* am-Ga$_{2}$O$_{3}$, Ga atom (neighbours O at 1.84, 1.85, 1.89 and 1.91 Å; nearest metal Ga at 3.01 Å; 4.41 Å from the defect) at an O vacancy with one H 2.5 Å away (charge 0; as H on metal; the missing O was bonded to 3 Ga; the metals nearest to the vacant site are Ga at 1.8 Å, Ga at 1.8 Å, Ga at 2.5 Å, Ga at 3.1 Å and Ga at 3.4 Å): LAK on r2SCAN geometries (remark: a learned potential made the glass; this form is never the stable one in HSE06) s-orbital spin population in the atom's PAW sphere 0.005 electrons, p-orbital spin population in the atom's PAW sphere 0.005 electrons, d-orbital spin population in the atom's PAW sphere 0.001 electrons
* the gas-phase dissociative ionization e⁻ + YPhCl2 → YPhCl⁺ + Cl + 2 e⁻: B2GP-PLYP-D3(BJ)//ωB97X-D3(BJ) (remark: not checked against measurements) thermodynamic threshold (T = 0 K) 11.17 eV